Bi₂Te₂Se, 2D slab | HSE06@PBE | calculated band gap: 1.48 eV
SnPbC₂ [P4̄m2, No. 115] | DFT-LDA | mean atomic volume: 17.1 Å^3/atom